Computed values

InSeO3F (P2_1/m) / N12 / mean electronic dielectric constant ε_∞: 3.145 / long-wavelength refractive index n_∞ averaged over polarisation directions: 1.773